Computed values

ordered InGa0.5Al0.5O3 in P-6m2, No. 187 was studied in PBE0@PBE, where its calculated largest eigenvalue gap in the neighborhood of the Fermi level equals 3.897 eV and its calculated gap between the highest occupied and lowest unoccupied levels equals 3.897 eV.
Within DFT-PBE, the (100) surface of In3Ga2Sb5 in C2 (15.1 Å film) is found to have an electron affinity χ of 4.15 eV.